- ScZn2SbS3O3 (space group P1): r²SCAN (remark: doubtful: the cell and its end members may not have kept one structure) energy of mixing from ScZn2SbO6 and ScZn2SbS6 in the R3 structure 68.71 meV/atom